Simulation summary

CrTlCl3 in Pnma, no. 62; r²SCAN+U+rVV10; theoretical band gap: 0.37 eV
OsZr in Pm-3m, no. 221; DFT-PBE; ΔE_f: -0.54 eV/atom